Calculations on the reaction C4H10O3P* + H2O → BuPO3H2 + OH* at a full inhibitor layer of butylphosphonic acid (bound by BuPO3H2 + OH* → PC4H10O3* + H2O; 4.7 per nm²) on a-Ta$_2$O$_5$ slab with 4.7 surface OH per nm² (surface cell area 1.27 nm²) with r²SCAN+rVV10 (remark: one patch of a glass that a learned potential made; the reference surface relaxed to a lower form; the slab has a lower form) yield a length of the new O-Ta bond in the product of 2.21 Å.